Calculated properties

Si substituting for Cu at the coincidence interface of Al-terminated θ-CuAl2(001) with Ti(0001) (areal solute density 1/1.08 nm⁻², commensurate 3:15 surface cells, θ = 15°, ε(Ti) = 0.1%, -3.6%) was studied in r²SCAN (remark: not checked against measurements; an idealized interface, with no sites tried inside the Ti; the partner has distorted; the host has moments that may be an artifact; the interface was relaxed in a higher electronic state; the conductor would break within itself first; the fracture surfaces are metastable), where its free-surface segregation energy (substitutional, bulk CuAl2 reference, solute on the CuAl2 fracture face, negative = binding) equals -0.01 eV.

Co-for-Al substitution at the coincidence-site-lattice interface of θ-CuAl2(001) (Al-terminated) and TiN(001) (A = 0.72 nm² per solute, coincidence lattice of 1:4 surface meshes, azimuthal rotation 0°, TiN strained by 0.3% and 0.3%) was studied in r²SCAN (remark: not checked against measurements; an idealized interface, with no sites tried inside the TiN), where its FS segregation energy on the TiN side of the fracture with respect to substitutional solute in bulk CuAl2 (negative favors segregation) equals 2.58 eV.